{"compound": "TiAl3-type Pd3Ta", "system": "tantalum-site cadmium, 1 in 9", "method": "r2SCAN", "density of states within about 0.4 eV of the Fermi energy [states/eV per atom]": 0.397}
{"compound": "AgAu7In6Sn2", "space_group": "Pmm2", "system": "tin-site bismuth (next to 2 Ag and 5 Au), 1 in 4", "method": "PBEsol", "density of states within about 0.4 eV of the Fermi energy [states/eV per atom]": 0.324}
{"compound": "Sr5Au2Sn5", "space_group": "C2/m", "system": "neutral Sr-on-Sn antisite (8-fold site), 36-atom cell, from the pure elements", "method": "PET-OMAD-S (machine-learned potential)", "remark": "doubtful: a label or description may not fit the structure that was computed", "E_form [eV]": 1.2}
{"compound": "AgAu2Ba8P", "space_group": "P2/m", "system": "neutral nitrogen in an interstitial position, 24-atom cell", "method": "HSE06", "density of states within about 0.4 eV of the Fermi energy [states/eV per atom]": 0.577}
{"compound": "B12Lu", "space_group": "Fm-3m", "system": "(001)-oriented surface, 11.1 Å film", "measured": "B12Lu (phase not stated): work function 4.3 eV (compact sample, effective value at 1900 K, thermionic emission)", "method": "MS1", "work function Φ [eV]": 5.4}
{"compound": "Ag4Pt5Ti3", "space_group": "Cm", "method": "LDA", "density of states within about 0.4 eV of the Fermi energy [states/eV per atom]": 0.779}
{"compound": "RhSnSr", "space_group": "P4/nmm", "system": "(100)-oriented surface, 9.0 Å film", "method": "HSEsol", "remark": "doubtful: it includes the strain energy of another functional's geometry", "surface energy γ [J m⁻²]": 0.8}
{"compound": "Al3PtTi2", "space_group": "Cmmm", "method": "EAM (force field)", "remark": "doubtful: it relaxed to a cell whose proportions differ from the given one's by over 8%; without LO-TO splitting", "ω_max(Γ) [cm-1]": 297}
{"compound": "Au2CaZn5", "space_group": "Immm", "system": "(010)-oriented surface, 11.1 Å film", "method": "r2SCAN", "density of states within about 0.2 eV of the Fermi energy [states/eV per atom]": 0.375}
{"compound": "ordered WSe0.5Te1.5", "space_group": "P2/m", "system": "two-dimensional (2D) nanosheet, 1 layer", "method": "r2SCAN+rVV10", "E_form [eV atom⁻¹]": -0.1}
{"compound": "MgCd3Zn2S6", "space_group": "P31m", "system": "(10-10) surface, 12.0 Å film", "method": "PBEsol", "IP [eV]": 6.2}
{"compound": "A15 Nb3Sn", "system": "tin-site cobalt, 1 in 8", "method": "r2SCAN+rVV10", "energy of substitution [eV]": 1.6}